* hexagonal Al3RuY3Si2 (space group P-62m): r²SCAN dip position in the reflection spectrum 570 nm, dip reflectance 45 %
* Hf6Sn2Si (space group P-62m): r²SCAN dip position in the reflection spectrum 400 nm, dip reflectance 40 %
* Sc2Mg3Ag2 (space group C2/m): r²SCAN dip position in the reflection spectrum 420 nm, dip reflectance 46 %
* orthorhombic GaSc (space group Cmmm): r²SCAN dip position in the reflection spectrum 670 nm, dip reflectance 47 %
* tetragonal IrNi2Fe5 (space group I4/mmm): r²SCAN dip position in the reflection spectrum 430 nm, dip reflectance 50 %
* orthorhombic Cu4HfSc2Si4 (space group Immm): r²SCAN dip position in the reflection spectrum 670 nm, dip reflectance 46 %
* hexagonal Ga3Ru2Ca (space group P6/mmm): r²SCAN dip position in the reflection spectrum 600 nm, dip reflectance 38 %
* trigonal Au2RhMg6 (space group P-3m1): r²SCAN dip position in the reflection spectrum 740 nm, dip reflectance 65 %
* tetragonal Ir4WTi5 (space group P4/mmm): r²SCAN dip position in the reflection spectrum 450 nm, dip reflectance 49 %
* tetragonal Al2Zr2Mg (space group P4/mbm): r²SCAN dip position in the reflection spectrum 570 nm, dip reflectance 51 %
* tetragonal GaPd2SrGe (space group P4/nmm): r²SCAN dip position in the reflection spectrum 400 nm, dip reflectance 32 %
* tetragonal Sn2PtBaGe (space group I4mm): r²SCAN dip position in the reflection spectrum 750 nm, dip reflectance 51 %
* hexagonal Ga2Pd4ScY (space group P-6m2): r²SCAN dip position in the reflection spectrum 530 nm, dip reflectance 34 %
* cubic Sr4Sb3 (space group I-43d): r2SCAN+rVV10 dip position in the reflection spectrum 390 nm, dip reflectance 30 %
* tetragonal Bi3SnPd4Ba2 (space group P-4m2): r2SCAN+rVV10 dip position in the reflection spectrum 500 nm, dip reflectance 24 %
* orthorhombic IrNi3Sc4 (space group Pmmm): r²SCAN dip position in the reflection spectrum 520 nm, dip reflectance 33 %
* orthorhombic dicopper trioxide (Cu2O3) (space group Cmmm): r²SCAN dip position in the reflection spectrum 580 nm, dip reflectance 42 %
* hexagonal SnHfScC (space group P6_3mc): r²SCAN dip position in the reflection spectrum 740 nm, dip reflectance 49 %
* tetragonal PbIn2AgBa (space group I4mm): r²SCAN dip position in the reflection spectrum 560 nm, dip reflectance 58 %
* orthorhombic GaIrRhY2 (space group Imm2): r²SCAN dip position in the reflection spectrum 520 nm, dip reflectance 41 %
* Zr2PtP (space group P21/m): r²SCAN dip position in the reflection spectrum 450 nm, dip reflectance 42 %
* tetragonal In2Au2La (space group P4/nmm): r²SCAN dip position in the reflection spectrum 480 nm, dip reflectance 42 %
* SrGa4Sn2 (space group C2/c): r²SCAN dip position in the reflection spectrum 490 nm, dip reflectance 66 %
* cubic AlZnAu (space group F-43m): r²SCAN dip position in the reflection spectrum 400 nm, dip reflectance 28 %